Formula  Symmetry  Theory  Remark  Result  measured
triclinic Fe3TaO6 (iron tantalum oxide)  P1  r2SCAN+U  -  largest atomic moment 3.88 μB; magnetisation 0.32 T; lead of parallel spins over the best other order -72 meV per magnetic atom  -
monoclinic BiAuTe (bismuth gold telluride)  C2/c  r2SCAN+rVV10  -  shear modulus 21.9 GPa; Young's modulus 55.6 GPa  -
tetragonal Ho2Au intermetallic  I4/mmm  r²SCAN  4f moments left out; the magnetic order is undecided  magnetic moment 0.00 μB/atom  -
EuIn2  P-6m2  PBE  -  largest atomic moment 6.88 μB; magnetisation 0.98 T; size of the spin polarisation at Fermi level 31 %; lead of parallel spins over the best other order 10 meV per magnetic atom  -
tetragonal NaRuP (sodium ruthenium phosphide)  P4/nmm  r²SCAN  -  formation energy -0.69 eV/atom  -
monoclinic CuTa2WS6 (copper tantalum tungsten sulfide)  Cc  PBE  -  formation energy -0.91 eV/atom  -
hexagonal Ge4MnNi6Si2  P6/mmm  PBE  -  largest atomic moment 3.34 μB; magnetisation 0.00 T; size of the spin polarisation at Fermi level 0.0 %; lead of parallel spins over the best other order -78 meV per magnetic atom  -
tetragonal ditantalum silicide  P4/nmm  r²SCAN  -  formation energy -0.42 eV/atom  Ta2Si (I4/mcm): formation enthalpy -127 kJ/mol (298 K)
Ni2O3  R-3c  r2SCAN+U  -  density 5.71 g/cm³  Ni2O3 (phase not stated): density 4.83 g/cm³
cubic quadruple perovskite CaMn7O12  -  r2SCAN+U  -  formation energy -2.16 eV/atom  -
FrAgAt2  I-4m2  HSE06  -  calculated band gap 2.16 eV  -
monoclinic AgGaCl6 (silver gallium chloride)  P2/c  r2SCAN+rVV10  -  volume 27.1 Å³/atom  -
Se6Br3Cl  P1  r2SCAN+D4  -  volume 29.3 Å³/atom  -
hexagonal Ta4Co3 intermetallic  P6/mmm  r²SCAN  -  magnetic moment 0.00 μB/atom  -
tetragonal B11CRb2  P4mm  r²SCAN  -  calculated band gap 0.00 eV  -
clinopyroxene CrGe2NaO6  -  r²SCAN  -  bulk modulus 99 GPa  -